Simulation summary

1. TeS2 (C2), [001]–[010] shear strain: +2.25%: rVV10 (remark: doubtful: it relaxed to a cell whose proportions differ from the given one's by over 8%; without LO-TO splitting) highest optical phonon frequency at Γ 359 cm⁻¹
2. ilmenite-type ZnSnO3: WC (remark: without LO-TO splitting) highest optical phonon frequency at Γ 604 cm⁻¹
3. CaYZn (I4mm): DFT-PBEsol (remark: without LO-TO splitting) highest optical phonon frequency at Γ 166 cm⁻¹
4. Ti4CuGaC2 (P-6m2): SevenNet-0 (machine-learned potential) (remark: without LO-TO splitting) highest optical phonon frequency at Γ 562 cm⁻¹
5. Ir6Zn3Al2Ga (Immm): SevenNet-l3i5 (machine-learned potential) (remark: without LO-TO splitting) highest optical phonon frequency at Γ 309 cm⁻¹
6. RbNaLiSb (R3m): PET-OMat-S (machine-learned potential) (remark: without LO-TO splitting) highest optical phonon frequency at Γ 279 cm⁻¹
7. Mn2CoGe (F-43m), biaxial ε∥ = -2%, (001) plane: PET-OMat-S (machine-learned potential) (remark: without LO-TO splitting) highest optical phonon frequency at Γ 268 cm⁻¹
8. KIF2 (P63/mmc), (10-10)-plane biaxial strain: +3%, cell clamped out of plane: LDA+SOC (remark: without LO-TO splitting) highest optical phonon frequency at Γ 465 cm⁻¹